DFT results

ε-NNi3 / PBE / DOS near EF (about ±0.2 eV) 0.561 states/eV per atom
WRe (Pm-3m) / PBEsol / DOS near EF (about ±0.2 eV) 0.861 states/eV per atom / Hill shear modulus 146.5 GPa / Hill Young's modulus EH 386.7 GPa / second-order elastic constant C11 504.9 GPa / second-order elastic constant C12 284.3 GPa / second-order elastic constant C44 177.2 GPa
In (#139), shear strain of +4.5% between the [001] and [100] directions / PET-MAD-S 1.6 (machine-learned potential) / strain energy per atom 0.573 meV/atom / shearing stress 0.168 GPa
BeCdSSe (#156), -3.6% (0001) biaxial strain / PBEsol / calculated smallest valence-to-conduction band gap at the same k-point 0.480 eV